Crystal	Case	Functional	Remark	Result
hydroxylated monoclinic ZrO₂(1̄11) surface (4.5 bridging OH/nm²)	Cl atom (bonded to Si; accepting an H bond from O) of intact adsorbed SiCl4, coverage 0.75 per nm²	r²SCAN+rVV10	partly dissociated, with a bond stretched by over 18%; a bond of the surface opens	bond length Cl-Si 2.19 Å; hydrogen-bond length from H to its acceptor (accepted from O) 2.05 Å; height above the adsorbate-free surface's top heavy atom 1.4 Å
Si(100)-(2×1) with the dangling bond of every dimer atom saturated by one Cl	surface Cl atom (bonded to Si of the adsorbate; 0.1 Å below the adsorbate-free surface's top heavy atom) beside reacted SiCl2 (turned into Cl3Si (with Cl from the slab, on Si)), coverage 0.85 per nm²	r²SCAN+rVV10	other products may be lower	bond length Cl-Si (to the adsorbate) 2.05 Å